Formula, Symmetry, Case, Functional, Remark, net spin moment [μ_B/atom], experimental value
Ni2Au, P-3m1, -, r2SCAN-L, -, 0.42, -
Rh2O3(II)-type Fe2O3, Pbcn, -2.25% biaxial strain in the (100) plane, BEEF-vdW, -, 1.52, "unstrained Fe2O3 (γ, spinel, Fd-3m): saturation moment per atom 0.46 μB"
Ir3Co4Pt, P4mm, -, DFT-PBEsol, -, 0.74, -
Ir3Co4Rh, P4mm, under 6 GPa pressure, DFT-PBEsol, -, 0.67, -
Mn4Ni5, I4/mmm, (001)-plane biaxial strain: +3%, HISS, not the ground state, 2.09, -
CrP2Se6, R3, (0001)-plane biaxial strain: +3%, DFT-HSE06, -, 0.22, -
YTiGe, I4/mmm, -, DFT-PBEsol, -, 0.44, -
Ca3ZrTiRuO9, Amm2, -, DFT-HSE06, -, 0.13, -
CrVCo4Al2, R-3m, -, DFT-PBEsol, -, 0.62, -
Cs2MnF6, P-3m1, -, DFT-HSE06, -, 0.33, -
ScHfCoZn, P4mm, opposite spins on successive (100) layers, DFT-PBEsol, doubtful, 0.00, -
Zr2Co3NiSi4, C222, -, WC, doubtful: the smearing may have much effect on the result, 0.00, -
FeZn3O4, Amm2, moments aligned in the same direction, PBEsol+U, -, 0.50, -
WCoFe6, Fmmm, -, DFT-HSE06, doubtful: it relaxed to a cell whose proportions differ from the given one's by over 8%, 2.28, -
Co3AgAl4, P3m1, on the lattice of Co3CuAl4, DFT (LDA), -, 0.31, -
La2CoPtO6, P21/c, opposite spins on successive (001) layers, DFT-HSE06, -, 0.00, -